We ran HSE06 on LaCr2SiGeC (P4mm) and found that its magnetic moment is 0.7 μB per atom. We ran HSE06 on MnRe3Ga4Si4 (I4mm) (+3% uniaxial strain along [110]) and found that its calculated energy band gap is 0.7 eV. We ran HISS+SOC on Sb3AlN3P (P3m1, trigonal) and found that its average volume per atom is 21 A^3/atom. When Ru2InSn (P4/mmm, tetragonal) is calculated with LDA (remark: without LO-TO splitting), the highest phonon wavenumber at q = 0 (without LO–TO splitting) is 234 cm-1. We ran r2SCAN+rVV10 on Mo2SSeTe2 (R3m) (+2.4% biaxial strain in the (0001) plane, other dimensions held) and found that its energy relative to the unstrained structure is 15.54 meV/atom and its average in-plane stress (tensile positive) is 4.470 GPa. When TaRu3Ge2 (P4/mmm, tetragonal) (+0.8% uniaxial deformation along [001]) is calculated with PET-OMat-S (machine-learned potential), the average volume per atom is 15 A^3/atom. When Sn3S5Se (Cm, monoclinic) is calculated with PET-MAD-S 1.6+D3(BJ) (machine-learned potential), the average volume per atom is 23 A^3/atom. We ran MACE-MPA-0 (machine-learned potential) on Ca3InAsO3 (P63/mmc, hexagonal) (remark: without LO-TO splitting) and found that its highest phonon wavenumber at q = 0 (without LO–TO splitting) is 735 cm-1. When RbNa2CuO2 (I4/mmm, tetragonal) is calculated with PBEsol, the bulk modulus is 41 GPa. When HfTiCN (P2/m, monoclinic) is calculated with r2SCAN, the D(E) averaged from about 0.2 eV below to about 0.2 eV above EF is 0.294 states/eV per atom. When RbCdYBr5Cl (P1, triclinic) (+2% [001] uniaxial strain, lateral dimensions fixed) is calculated with r2SCAN, the static dielectric constant is 7. We ran HSE06 on Pt2Mo-type MoNi2 (-3% equibiaxial strain in (001)) and found that its average volume per atom is 11 A^3/atom.